| formula | space group | system | theory | remark | result |
|---|---|---|---|---|---|
| ruthenium antimonide RuSb | Pnma | - | r2SCAN | not checked against measurements | G/A (ballistic) across (111) 0.664 ×10¹⁵ S/m²; average Sharvin conductance per unit area over all plane orientations 0.610 ×10¹⁵ S/m² |
| CaPt2Ge2 | P4/nmm | - | TASK | not checked against measurements; the lattice has imaginary phonons at 295 K in one or more functionals | G/A (ballistic) across (001) 0.170 ×10¹⁵ S/m²; G/A (ballistic) across (100) 0.671 ×10¹⁵ S/m²; G/A (ballistic) across (110) 0.671 ×10¹⁵ S/m²; G/A (ballistic) across (101) 0.624 ×10¹⁵ S/m²; G/A (ballistic) across (111) 0.645 ×10¹⁵ S/m²; average Sharvin conductance per unit area over all plane orientations 0.543 ×10¹⁵ S/m² |
| mitrofanovite Pt$_{3}$Te$_{4}$ | - | relaxed using the r2SCAN functional | LAK | without dispersion, so weakly bound layers or chains may lie too far apart | G/A (ballistic) across (0001) 0.219 ×10¹⁵ S/m²; G/A (ballistic) across (10$\bar{1}$0) 0.395 ×10¹⁵ S/m²; G/A (ballistic) across (11$\bar{2}$0) 0.388 ×10¹⁵ S/m²; G/A (ballistic) across (10$\bar{1}$1) 0.396 ×10¹⁵ S/m² |
| YAu$_{3}$ intermetallic | Pmmn | geometry optimized at the r²SCAN level, axis convention a < c < b | r2SCAN | - | G/A (ballistic) across (111) 0.453 ×10¹⁵ S/m² |